First-principles data

| Crystal | Case | Functional | Remark | Average ICOHP of the F-In bonds for added F coordinated to 2 In [eV] | avg. F-In bond order from ICOBI, added F on 2 In |
|---|---|---|---|---|---|
| HF-adsorbed bixbyite In₂O₃(111) (1.7 HF/nm², initially bare) | 1.78 nm² cell | r²SCAN+rVV10 | from a provisional projection | -2.87 | 0.30 |